{"compound": "the aqueous cleavage of the W-N bond of WO2(OH)-NHWO2OH (a cluster model of the oxidised surface of a nitride of W) by HF", "system": "3 further explicit waters, etchant at 1 mol/L, a path on which the metal first binds the new group", "method": "PBE0-D3(BJ)/SMD//B3LYP-D4", "remark": "this method missed its lab check; the metal has fewer neighbors than in many solids, so may react far more easily than its film; the metal may hold too few waters; ωB97M-V's barriers on metals are below measured ones; forms with a further bridge, which can be much lower, were left out", "Gibbs free energy barrier at 25 °C (largest rise from the reactants or any preceding minimum) [kJ/mol]": 14.9, "base-10 logarithm of the per-bond Eyring rate in s⁻¹ at 25 °C and an etchant concentration of 1 mol L⁻¹": 10.2}
{"compound": "aqueous cleavage of the Ga-O bond of Ga(OH)2(H2O)-OZn(OH)(H2O)2 (a cluster model of an oxide of In, Ga, Zn or Sn, such as IGZO or ITO) by water", "system": "3 extra explicit H2O, pure water, hydrolysis reaction", "method": "ωB97M-V/SMD//B3LYP-D4", "remark": "this method missed its lab check; the metal has fewer neighbors than in many solids, so may react far more easily than its film; the metal may hold too few waters; ωB97M-V's barriers on metals are below measured ones; forms with a further bridge, which can be much lower, were left out", "Gibbs free energy barrier at 25 °C (largest rise from the reactants or any preceding minimum) [kJ/mol]": 29.4, "log₁₀(k_TST/s⁻¹) per bond (pure H₂O, 25 °C)": 7.6}
{"compound": "Si-Si bond cleavage in SiH(SiH3)2-SiH3 (a cluster model of silicon) by HF in aqueous solution", "system": "4 extra explicit H2O, [etchant] = 1 M, direct, adduct-free alternative to the lowest pathway found", "method": "DLPNO-CCSD(T)/CBS//B3LYP-D4 plus ωB97M-V/SMD solvation", "remark": "this method missed its lab check", "Gibbs free energy barrier at 25 °C (largest rise from the reactants or any preceding minimum) [kJ/mol]": 140.2}
{"compound": "oxidation of the Si–Ge bond in SiH(OH)2-GeH3 (a cluster model of SiGe) by aqueous H2O2 in the presence of HF", "system": "stepwise oxidation by 1 molar preassociated etchant with 3 added explicit waters", "method": "PBE0-D3(BJ)/SMD//B3LYP-D4", "remark": "this method missed its lab check; ωB97M-V's barriers for Ge and SiGe are far above those from measured etch rates", "Gibbs free energy barrier at 25 °C (largest rise from the reactants or any preceding minimum) [kJ/mol]": 68.6, "per-bond log10 TST rate (rate in s⁻¹) for 1 M preassociated etchant at T = 25 °C": 0.8}
{"compound": "Si–O bond cleavage in SiF3-OSiH3 (a cluster model of SiO2) by HF2⁻ in aqueous solution", "system": "4 extra explicit H2O, [etchant] = 1 M, second alternative to the lowest path found, associative", "method": "LC-ωPBE-D3(BJ)/SMD//B3LYP-D4", "remark": "this method missed its lab check; rough, as a constrained structure stands in for a saddle", "Gibbs free energy barrier at 25 °C (largest rise from the reactants or any preceding minimum) [kJ/mol]": 33.5}
{"compound": "neutral hydrolysis of the Ge–N bond of GeF3-NH2 (a model cluster for the oxidized germanium nitride surface) in water", "system": "neat H₂O, associative path, 3 added explicit H₂O", "method": "PBE0-D3(BJ)/SMD//B3LYP-D4", "remark": "this method missed its lab check", "Gibbs free energy barrier at 25 °C (largest rise from the reactants or any preceding minimum) [kJ/mol]": 75.8, "log₁₀(k_TST/s⁻¹) per bond (pure H₂O, 25 °C)": -0.5}
{"compound": "aqueous oxidation of the Si-Si bond of SiH-Si at a corner of a ten-atom cage cut from silicon and capped with H, as on a (111) face (a cluster model of silicon) by peracetic acid with HF", "system": "+3 explicit H2O, [etchant] = 1 mol/L, preassociated, alternative to the lowest path, single-step oxidation", "method": "ωB97M-V/C-PCM//B3LYP-D4", "remark": "this method missed its lab check", "Gibbs free energy barrier at 25 °C (largest rise from the reactants or any preceding minimum) [kJ/mol]": 137.0}
{"compound": "wet chemical oxidation of the Si-Si bond of Si(SiH3)2F-SiH3 (Si cluster model) with aqueous H2SO5", "system": "stepwise oxidation by 1 molar preassociated etchant with 3 added explicit waters", "method": "ωB97M-V/C-PCM//B3LYP-D4", "remark": "this method missed its lab check", "Gibbs free energy barrier at 25 °C (largest rise from the reactants or any preceding minimum) [kJ/mol]": 125.0, "per-bond log10 TST rate (rate in s⁻¹) for 1 M preassociated etchant at T = 25 °C": -9.1}